The reaction InCl(g) → InCl* (adsorption of a growth species) on clean InP(110) (1.47 nm² cell) was studied in r²SCAN+rVV10 (remark: charges from the smooth valence density), where its Bader charge of the adsorbed In atom equals 0.63 e and its Bader charge of the adsorbed Cl atom equals -0.65 e.